{"formula": "the gas-phase reaction Hf(OMe)3(OiPr) → Hf(OMe)2(OiPr) + OMe", "xc": "PBE0-D3(BJ)", "remark": "not checked against measurements", "bond dissociation enthalpy at 298 K [kJ mol⁻¹]": 462.8, "ΔS_rxn at 298 K and 1 bar [J/(mol K)]": 186}
{"formula": "gas-phase reaction YCp2(CF3) → YCp2 + CF3", "xc": "r2SCAN-D4//PBE0-D3(BJ)", "remark": "not checked against measurements", "bond dissociation enthalpy at 298 K [kJ mol⁻¹]": 347.3}
{"formula": "gas-phase reaction BEtCl2 → BCl2 + Et", "xc": "r2SCAN-D4//PBE0-D3(BJ)", "remark": "not checked against measurements", "bond dissociation enthalpy at 298 K [kJ mol⁻¹]": 392.1}
{"formula": "gas-phase reaction ZnMe(OMe) → Zn(OMe) + Me", "xc": "CCSD(T)//PBE0-D3(BJ)", "remark": "the same calculation in ωB97M-V missed its lab check", "bond dissociation enthalpy at 298 K [kJ mol⁻¹]": 325.5}
{"formula": "gas-phase reaction AsEt → As + Et", "xc": "r2SCAN-D4//PBE0-D3(BJ)", "bond dissociation enthalpy at 298 K [kJ mol⁻¹]": 213.0}
{"formula": "gas-phase reaction Sr(NMe2)2 → Sr(NMe2) + NMe2", "xc": "ωB97M(2)//PBE0-D3(BJ)", "remark": "not checked against measurements", "bond dissociation enthalpy at 298 K [kJ mol⁻¹]": 240.4}
{"formula": "gas-phase reaction MgCl(NEt2) → MgCl + NEt2", "xc": "PBE0-D3(BJ)", "remark": "not checked against measurements", "bond dissociation enthalpy at 298 K [kJ mol⁻¹]": 274.5, "ΔS_rxn at 298 K and 1 bar [J/(mol K)]": 160}
{"formula": "the gas-phase reaction NbI2 → NbI + I", "xc": "ωB97M(2)//PBE0-D3(BJ)", "remark": "not checked against measurements", "bond dissociation enthalpy at 298 K [kJ mol⁻¹]": 356.6}
{"formula": "gas-phase reaction GeH2Cl2 → GeHCl2 + H", "xc": "ωB97M(2)//PBE0-D3(BJ)", "bond dissociation enthalpy at 298 K [kJ mol⁻¹]": 341.6}
{"formula": "gas-phase reaction Mo(NEtMe)4 → Mo(NEtMe)3 + NEtMe", "xc": "ωB97M(2)//PBE0-D3(BJ)", "remark": "not checked against measurements", "bond dissociation enthalpy at 298 K [kJ mol⁻¹]": 302.8}
{"formula": "gas-phase reaction SnMe3(iPr) → SnMe3 + iPr", "xc": "ωB97M-V//PBE0-D3(BJ)", "bond dissociation enthalpy at 298 K [kJ mol⁻¹]": 259.3, "Gibbs free energy of reaction at 298 K and 1 bar [kJ mol⁻¹]": 204, "Gibbs free energy of reaction at 500 K and 1 bar [kJ mol⁻¹]": 165, "Gibbs free energy of reaction at 700 K and 1 bar [kJ mol⁻¹]": 127}
{"formula": "gas-phase reaction HfCl4(NH2Me) → HfCl4 + MeNH2", "xc": "CCSD(T)//PBE0-D3(BJ)", "remark": "not checked against measurements", "bond dissociation enthalpy at 298 K [kJ mol⁻¹]": 109.6}
{"formula": "gas-phase reaction Sc(SiH3)Cl2 → ScCl2 + SiH3", "xc": "r2SCAN-D4//PBE0-D3(BJ)", "remark": "not checked against measurements", "bond dissociation enthalpy at 298 K [kJ mol⁻¹]": 215.9}
{"formula": "gas-phase reaction RhCp(CO)(PMe3) → RhCp(PMe3) + CO", "xc": "PBE0-D3(BJ)", "remark": "not checked against measurements; a ground state's spin is unsure", "bond dissociation enthalpy at 298 K [kJ mol⁻¹]": 259.8, "ΔS_rxn at 298 K and 1 bar [J/(mol K)]": 172}
{"formula": "the gas-phase reaction ZnCpCl → ZnCl + Cp", "xc": "ωB97M-V//PBE0-D3(BJ)", "remark": "not checked against measurements; unsure, as CCSD(T) disagrees", "bond dissociation enthalpy at 298 K [kJ mol⁻¹]": 285.0, "Gibbs free energy of reaction at 298 K and 1 bar [kJ mol⁻¹]": 230, "Gibbs free energy of reaction at 500 K and 1 bar [kJ mol⁻¹]": 192, "Gibbs free energy of reaction at 700 K and 1 bar [kJ mol⁻¹]": 154}
{"formula": "gas-phase reaction ZrCl → Zr + Cl", "xc": "r2SCAN-D4//PBE0-D3(BJ)", "remark": "not checked against measurements; spin-orbit coupling is treated only roughly; a ground state's spin is unsure", "bond dissociation enthalpy at 298 K [kJ mol⁻¹]": 496.4}
{"formula": "the gas-phase reaction GeCl3(OiPr) → GeCl3 + OiPr", "xc": "r2SCAN-D4//PBE0-D3(BJ)", "remark": "not checked against measurements", "bond dissociation enthalpy at 298 K [kJ mol⁻¹]": 335.7}
{"formula": "gas-phase reaction Ga(thd) → Ga + thd", "case": "thd: 2,2,6,6-tetramethyl-3,5-heptanedionato", "xc": "CCSD(T)//PBE0-D3(BJ)", "remark": "not checked against measurements", "bond dissociation enthalpy at 298 K [kJ mol⁻¹]": 426.9}
{"formula": "gas-phase reaction GeCl4(NH3) → GeCl4 + NH3", "xc": "ωB97M(2)//PBE0-D3(BJ)", "remark": "not checked against measurements", "bond dissociation enthalpy at 298 K [kJ mol⁻¹]": 12.7}
{"formula": "gas-phase reaction BMe2F → BMe2 + F", "xc": "PBE0-D3(BJ)", "remark": "not checked against measurements", "bond dissociation enthalpy at 298 K [kJ mol⁻¹]": 689.0, "ΔS_rxn at 298 K and 1 bar [J/(mol K)]": 145}
{"formula": "gas-phase reaction Li(NMe2) → Li + NMe2", "xc": "CCSD(T)//PBE0-D3(BJ)", "remark": "not checked against measurements", "bond dissociation enthalpy at 298 K [kJ mol⁻¹]": 243.4}
{"formula": "gas-phase reaction Zr(NMe2)4 → Zr(NMe2)3 + NMe2", "xc": "ωB97M(2)//PBE0-D3(BJ)", "remark": "not checked against measurements", "bond dissociation enthalpy at 298 K [kJ mol⁻¹]": 370.3}
{"formula": "gas-phase reaction CaCp2 → CaCp + Cp", "xc": "ωB97M(2)//PBE0-D3(BJ)", "remark": "not checked against measurements", "bond dissociation enthalpy at 298 K [kJ mol⁻¹]": 387.9}
{"formula": "gas-phase reaction Fe(CO)3 → Fe(CO)2 + CO", "xc": "ωB97M-V//PBE0-D3(BJ)", "remark": "this method missed its lab check; spin-contaminated", "bond dissociation enthalpy at 298 K [kJ mol⁻¹]": 117.1, "Gibbs free energy of reaction at 298 K and 1 bar [kJ mol⁻¹]": 75, "Gibbs free energy of reaction at 500 K and 1 bar [kJ mol⁻¹]": 45, "Gibbs free energy of reaction at 700 K and 1 bar [kJ mol⁻¹]": 16}
{"formula": "gas-phase reaction InH3(C2H4) → InH3 + C2H4", "xc": "ωB97M-V//PBE0-D3(BJ)", "remark": "this method missed its lab check", "bond dissociation enthalpy at 298 K [kJ mol⁻¹]": 33.1, "Gibbs free energy of reaction at 298 K and 1 bar [kJ mol⁻¹]": 0.0, "Gibbs free energy of reaction at 500 K and 1 bar [kJ mol⁻¹]": -22, "Gibbs free energy of reaction at 700 K and 1 bar [kJ mol⁻¹]": -44}
{"formula": "the gas-phase reaction WCl5(SMe2) → WCl5 + Me2S", "xc": "ωB97M(2)//PBE0-D3(BJ)", "remark": "this method missed its lab check; spin-orbit coupling is treated only roughly", "bond dissociation enthalpy at 298 K [kJ mol⁻¹]": 99.2}
{"formula": "gas-phase reaction GeF4 → GeF3 + F", "xc": "CCSD(T)//PBE0-D3(BJ)", "bond dissociation enthalpy at 298 K [kJ mol⁻¹]": 526.0}
{"formula": "gas-phase reaction SbBr → Sb + Br", "xc": "r2SCAN-D4//PBE0-D3(BJ)", "bond dissociation enthalpy at 298 K [kJ mol⁻¹]": 267.0}
{"formula": "gas-phase reaction SnCl3(NHEt) → SnCl3 + NHEt", "xc": "r2SCAN-D4//PBE0-D3(BJ)", "remark": "not checked against measurements", "bond dissociation enthalpy at 298 K [kJ mol⁻¹]": 244.1}
{"formula": "gas-phase reaction BCpCl2 → BCl2 + Cp", "xc": "ωB97M-V//PBE0-D3(BJ)", "remark": "not checked against measurements", "bond dissociation enthalpy at 298 K [kJ mol⁻¹]": 363.6, "Gibbs free energy of reaction at 298 K and 1 bar [kJ mol⁻¹]": 309, "Gibbs free energy of reaction at 500 K and 1 bar [kJ mol⁻¹]": 271, "Gibbs free energy of reaction at 700 K and 1 bar [kJ mol⁻¹]": 233}
{"formula": "gas-phase reaction Zn(nBu)Cl → ZnCl + nBu", "xc": "ωB97M-V//PBE0-D3(BJ)", "remark": "this method missed its lab check", "bond dissociation enthalpy at 298 K [kJ mol⁻¹]": 294.6, "Gibbs free energy of reaction at 298 K and 1 bar [kJ mol⁻¹]": 244, "Gibbs free energy of reaction at 500 K and 1 bar [kJ mol⁻¹]": 208, "Gibbs free energy of reaction at 700 K and 1 bar [kJ mol⁻¹]": 172}
{"formula": "gas-phase reaction IrCp(CO)(PMe3) → IrCp(CO) + PMe3", "xc": "ωB97M-V//PBE0-D3(BJ)", "remark": "not checked against measurements; a ground state's spin is unsure", "bond dissociation enthalpy at 298 K [kJ mol⁻¹]": 296.0, "Gibbs free energy of reaction at 298 K and 1 bar [kJ mol⁻¹]": 242, "Gibbs free energy of reaction at 500 K and 1 bar [kJ mol⁻¹]": 203, "Gibbs free energy of reaction at 700 K and 1 bar [kJ mol⁻¹]": 166}